According to HSE06-D3(BJ)//r²SCAN+rVV10 with a ωB97M-V cluster correction, the etch step (*O)3Si(OH) + HF(g) + H2O(g) → (*O)2SiF(OH) + *OH + H2O(g) (HF breaking the Si-O back bond, with H2O as the proton's relay) on amorphous SiO$_{2}$ with 1.4 × 10¹⁴ free OH groups/cm² (Si site with initial Si-O bond lengths of 1.62, 1.63, 1.65 and 1.66 Å, cleavage of the 1.66 Å bond, 1.45 nm² surface cell) (remark: r2SCAN+rVV10 missed its lab check on barriers; one patch of a glass that a learned potential made; one site of one small amorphous model; other bonds change too; the surface is metastable, as it has a lower form) has an overall barrier height (greatest energy of any state above any preceding one, desorption steps included) of 0.67 eV.

At the rev-vdW-DF2//r²SCAN+rVV10 level, the reaction N-H* + TiBr4 → N-TiBr3* + HBr (first ligand exchange) on TiN(111) terminated by a full NH layer at the next N lattice sites (cell cross-section 0.93 nm² parallel to the surface) (remark: r2SCAN+rVV10 missed its lab check on barriers; a higher saddle may lie on the way; a lower path may exist; the path ends above the lowest product, and the step's own rise may be far lower) shows an overall kinetic barrier for reaction and desorption (largest cumulative climb between any state and a later one) of 1.02 eV.

At the RPBE//r²SCAN+rVV10 level, the reaction N-Ta(NtBu)(NEt2)2* + N2H4 → N-Ta(NtBu)(NEt2)(NHNH2)* + HNEt2 (co-reactant's ligand exchange; following N-H* + Ta(NtBu)(NEt2)3 → N-Ta(NtBu)(NEt2)2* + HNEt2; the grafted Ta is bonded to one NH of the surface) on (0001) surface of β-Si$_{3}$N$_{4}$ covered with NH$_{2}$ (6.0 nm⁻²) and NH (6.0 nm⁻²) (calculated in a cell of 1.50 square nanometers) (remark: r2SCAN+rVV10 missed its lab check on barriers; a higher saddle may lie on the way; includes a rearrangement after desorption) shows an overall kinetic barrier (largest E$_{later}$ − E$_{earlier}$ over all pairs of states, counting desorption) of 1.50 eV.

At the rev-vdW-DF2//r²SCAN+rVV10 level, the etch step *OH + *OH → *O + H2O(g) (H2O forming from OH and a neighbouring OH; once the site has reacted with 2 HBr) on clean bixbyite-type In$_{2}$O$_{3}$(111) (computational cell spanning 1.78 nm² in the surface plane) (remark: not checked against measurements; a better way to the gas may need less; the initial surface may have a lower form) shows an overall barrier height (greatest energy of any state above any preceding one, desorption steps included) of 2.46 eV.

According to RPBE//r²SCAN+rVV10, the etch step *NiCl + *Cl → NiCl2(g) (the Ni is an adatom, and takes Cl from the terrace) on Ni(111) with 4.8 Cl per nm² on its terrace (0.83 nm² cell) (remark: not checked against measurements; another form of the site takes a further ligand with no barrier; the open-shell product is less sure; the saddle may be that of another motion) has an overall barrier height with desorption, max(E$_{j}$ − E$_{i}$) for state j after state i of 1.27 eV.

At the RPBE on rescaled rev-vdW-DF2 geometries level, N out-diffusion at the Mo(111) surface (5 N adatoms per cell (9.7 nm⁻²), the most weakly bound one resurfacing from its preferred site at most 2.15 Å deep to its preferred surface site while the rest remain adsorbed) (remark: not checked against measurements; the layer reconstructs the surface, and other reconstructions may be lower; metastable, as a structure with one of the layer's atoms under the surface lies lower; a whole plane shifted sideways, so it may depend on the slab's size; the saddle leads to a state with another adatom moved) shows a ZPE-uncorrected overall barrier of 1.14 eV.

At the rev-vdW-DF2//r²SCAN+rVV10 level, the reaction O-H* + O-Ta(NtBu)(NEt2)2* → (O)2Ta(NtBu)(NEt2)* + HNEt2 (later ligand exchange; following O-H* + Ta(NtBu)(NEt2)3 → O-Ta(NtBu)(NEt2)2* + HNEt2; the grafted Ta is bonded to two O and one OH of the surface) on hydroxylated monoclinic-phase HfO$_{2}$(001) at 7.6 bridging OH per nm² (calculated in a cell of 1.06 square nanometers) (remark: r2SCAN+rVV10 missed its lab check on barriers; the path ends above the lowest product, and the step's own rise may be far lower) shows an overall kinetic barrier (largest E$_{later}$ − E$_{earlier}$ over all pairs of states, counting desorption) of 1.58 eV.

At the BEEF-vdW on rescaled rev-vdW-DF2 geometries level, inward diffusion of H at the W(100) surface (1.2 H atoms/nm², from its most stable site on the surface to that up to 2.15 Å deep) (remark: the same calculation in rev-vdW-DF2 missed its lab check) shows a ZPE-uncorrected overall barrier of 1.72 eV.